First-principles data

SnPtS₄ (space group P-4m2), +3% [001] uniaxial strain, lateral dimensions fixed by HSE06 => calculated min. direct gap 2.444 eV, strain energy E_s 5.010 meV atom⁻¹, tension-positive uniaxial stress 2.350 GPa
Sc₅AgS₈ (space group F-43m), (111) in-plane biaxial strain of -0.5% by LAK => calculated min. direct gap 1.890 eV
AgCuCdSiTe₄ (space group I-4), (001) in-plane biaxial strain of +0.8% by LDA => calculated min. direct gap 0.226 eV
C₂₀H₈S₂ (space group P2₁/c), at 4 gigapascals by HSE06+D3 => calculated min. direct gap 2.572 eV
hexagonal lanthanum oxide (space group P-3m1) by HSE06 => calculated min. direct gap 5.433 eV [observed: La2O3 (C-form, Ia-3): optical gap 5.6 eV (film, onset of strong absorption, UV absorption edge)]
K₂HgSiTe₄ (space group I-42m), +1.5% [001] uniaxial strain, lateral dimensions fixed by HSE06 => calculated min. direct gap 1.717 eV, strain energy E_s 1.193 meV atom⁻¹, tension-positive uniaxial stress 0.779 GPa
BaMg2Si2O7 (space group C2/c) by r²SCAN+SOC => calculated min. direct gap 5.525 eV
BeAg₂GeTe₃S (space group P1) by PBEsol => calculated min. direct gap 0.502 eV